Simulation summary

MACE-MPA-0 (machine-learned potential) gives Fe₄CoGa₂ (R-3m) an elastic modulus C44 of 62.57 GPa, an isotropic Poisson ratio (VRH) of 0.300, a longitudinal acoustic velocity (polycrystalline average) of 5.481 km s⁻¹, a transverse elastic wave velocity in the polycrystal of 2.931 km s⁻¹ and a Debye temperature (elastic) of 422.9 K.